Calculations on ScCoSi (P-62m) with r²SCAN yield a volume of 15 Å³/atom. Calculations on YMgB (No. 164) with r²SCAN yield a volume of 19 Å³/atom. Calculations on BeHCl (No. 20) with r2SCAN+rVV10 yield a volume of 13 Å³/atom. With r²SCAN, we obtain for Ti<sub>2</sub>MoRu (No. 225) a volume of 15 Å³/atom. With r²SCAN, we obtain for NbBe<sub>2</sub>H<sub>9</sub> (No. 1) a volume of 8 Å³/atom. Calculations on Sc<sub>4</sub>Be<sub>3</sub>Ge<sub>4</sub> (No. 25) with r²SCAN yield a volume of 17 Å³/atom. Calculations on BaAgH<sub>3</sub> (No. 221) with HSE06 yield a volume of 14 Å³/atom. Calculations on Ba<sub>2</sub>VSb<sub>2</sub> (No. 72) with r2SCAN+rVV10 yield a volume of 36 Å³/atom.